DFT (PBEsol) gives orthorhombic Nb$_{2}$S$_{5}$ (space group Pmma, No. 51) a formation energy of -0.6 eV per atom.